First-principles data

With PBE0-D3(BJ)/SMD//B3LYP-D4, we obtain for H3O⁺-mediated B–O bond hydrolysis in B(OH)2–OB(OH)2 (B2O3 cluster model) in aqueous solution (3 additional explicit water molecules, 1 M etchant, associative pathway, not the lowest path found) (remark: this method missed its lab check; probably too high, as the hydronium must stay beside the bond) a Gibbs free energy barrier at 25 °C (largest rise from the reactants or any preceding minimum) of 69.7 kJ mol⁻¹.
With HSE06-D3(BJ)//r2SCAN+rVV10, we obtain for the reaction Al* + 3 F* + SiBr4(g) → Al vacancy + AlF2Br(g) + SiFBr3(g) at a top Al atom (originally bonded to 5 F) on AlF3 (amorphous) (lateral cell area of 1.39 nm²) (remark: r2SCAN+rVV10 missed its lab check on which materials etch; one site of one small amorphous model) an overall energy of reaction per atom etched of 3.66 eV.